Computed values

Formula & Symmetry & System & Theory & Remark & Result & experiment \\
\hline
MgFe$_{2}$O$_{3}$ & C2/m, monoclinic & at 1.5 GPa & PET-OMat-S (machine-learned potential) & not the ground state; doubtful & highest Gamma-point phonon wavenumber of the calculated cell 516.9 cm⁻¹ & - \\
BeMg$_{3}$Te$_{4}$ & Cm, monoclinic & uniaxially strained by -0.5% along [010] & r2SCAN & - & static k value 7.9 & - \\
NaICl & P1, triclinic & - & r2SCAN & - & polycrystalline shear wave velocity 1.288 km s⁻¹; θ$_{D}$^el 134.5 K & - \\
tantalum & Im-3m, cubic & - & PBEsol & - & DOS within ~0.2 eV of E$_{F}$ 1.330 states/eV per atom; ⟨v$_{F}$⟩ 6.051 10⁵ m/s; direction-averaged ω$_{p}$ 9.104 eV; mean ρ$_{0}$ × λ over crystal directions 4.128 10⁻¹⁶ Ω m² & plasma energy 6.2 eV \\